Calculated properties

formula & space group & system & theory & remark & result \\
\hline
ordered In$_{0.75}$Al$_{0.25}$As & R3m, no. 160 & -1.6% biaxial strain parallel to (0001) & DFT-PBEsol & - & volume 26 Å³ per atom \\
titanite-type MnSi$_2$O$_5$ & - & magnetic moments reversed on every other (001) plane & PBEsol+U & - & magnetic moment 0.0 μB per atom \\
Sc$_5$Al$_2$N$_7$ & C2/m, no. 12 & -1.5% biaxial strain parallel to (001) & DFT-PBEsol & - & longest distance from N to its first shell of neighbours 2.254 Å; strain normal to the (001) plane 0.906 % \\
Hf3Zr2O10 & R-3m & - & LAK & - & calculated band gap 4.2 eV \\
Ga$_2$MnGeTe$_5$ & P3m1, no. 156 & - & HSE03 & - & calculated band gap 0.0 eV \\
ordered Sn$_{0.25}$Ge$_{0.25}$Si$_{0.5}$O$_2$ & P3m1, no. 156 & - & revTPSS & doubtful: it includes the strain energy of another functional's geometry & formation energy -2.0 eV per atom \\
ordered Mg$_{0.5}$Zn$_{0.5}$Se & P$\bar{4}$m2, no. 115 & +0.5% biaxial strain parallel to (100) & DFT-PBE & - & volume 25 Å³ per atom \\
Lu$_2$Ge$_2$O$_5$ & P$\bar{3}$m1, no. 164 & pressurized to 3 GPa & DFT (r2SCAN) & - & hole mass (harmonic mean over directions) 1.496 m_e \\
α-LiAlO2 & R-3m & +0.8% uniaxial strain along [1-100] & DFT-PBE & - & lowest optical phonon at the zone centre (negative if imaginary) 220.1 cm⁻¹ \\
pyrochlore Lu2Ti2O7 & Fd-3m & -3% biaxial strain in the (001) plane & DFT-PBEsol & - & volume 11 Å³ per atom \\
GeZrO$_4$ & R$\bar{3}$m, no. 166 & - & DFT-PBE & - & hole mass (harmonic mean over directions) 0.973 m_e \\
rock-salt HfC & Fm-3m & - & DFT-PBE & without LO-TO splitting & highest zone-center phonon 422 cm⁻¹ \\
CdMg$_2$SeTe$_2$ & P3m1, no. 156 & - & PET-MAD-S 1.6 (machine-learned potential) & - & volume 32 Å³ per atom \\
rock-salt rubidium bromide & Fm$\bar{3}$m, no. 225 & -3% axial strain along [001] at fixed cross-section & r2SCAN+D3(BJ) & - & electron effective mass 0.38 electron masses \\
Co4Nb4Si7 & I4/mmm & - & DFT-PBE & - & magnetic moment 0.0 μB per atom \\
CaMn2Si4O12 & C2 & - & DFT-PBEsol & doubtful: differences from other cells or methods may come from unequal k-meshes, smearings or other settings & largest spin moment on one atom 3.163 μB \\